Calculated properties

B substituting for Si at the coincidence interface of tetragonal WSi2(110) with N-terminated TiN(111) (substituting on the most open Si site, one solute atom per 0.71 nm², matched at 4:9 surface cells, rotated by 0.2°, TiN strained by 1.2% and 0.4%) was studied in DFT (r2SCAN) (remark: not checked against measurements; an idealized interface, with no sites tried inside the TiN), where its solute segregation energy, referenced to a substitutional site in bulk WSi₂ (negative values favour segregation) equals 0.23 eV.